Crystal, Space group, Case, Theory, Remark, Top optical phonon [cm-1]
In₄AlPAs₄, Imm2, +2% [100] uniaxial strain, r²SCAN, without LO-TO splitting, 346